{"formula": "La8Sb5Se", "sg": "I-4", "xc": "r2SCAN+rVV10", "mean atoms-in-molecules (AIM) charge on La [e]": 1.29, "mean atoms-in-molecules (AIM) charge on Sb [e]": -1.76, "mean atoms-in-molecules (AIM) charge on Se [e]": -1.52}
{"formula": "KZn4As3", "sg": "R-3m", "xc": "DFT (r2SCAN)", "mean atoms-in-molecules (AIM) charge on K [e]": 0.78, "mean atoms-in-molecules (AIM) charge on Zn [e]": 0.57, "mean atoms-in-molecules (AIM) charge on As [e]": -1.02}